Within PBEsol on HSE06 geometries, a nearest-neighbor Be(Al)–Sc(Al) pair in wurtzite aluminium nitride (No. 186) (charge 0, spin 1/2, about C1 symmetry, nucleus: Al with 4 N at 1.87 to 1.90 Å, 1.88 Å from the atom with the most spin, the higher in isotropic coupling's size of 2 such) is found to have a ²⁷Al nuclear quadrupole coupling constant (NQCC) of 4.78 MHz and an integrated spin magnetization in the atom's Voronoi volume of 0.000 electrons.

Within HSE06, Bi on Al's site in α-Al2O3 (R-3c) (charge -1, spin 1/2, about C3 symmetry, nucleus: Al with 6 O at 1.91 to 1.93 Å, 3.12 Å from the atom with the most spin) is found to have a ²⁷Al nuclear quadrupole coupling constant (NQCC) of 1.87 MHz, an asymmetry parameter η of 0.00, an integrated spin magnetization in the atom's Voronoi volume of 0.000 electrons, a l = 0 projected spin population in the atom's PAW sphere of -0.001 electrons, a p-projected spin magnetization within the atom's PAW sphere of -0.001 electrons and a d-orbital spin population in the atom's PAW sphere of -0.001 electrons.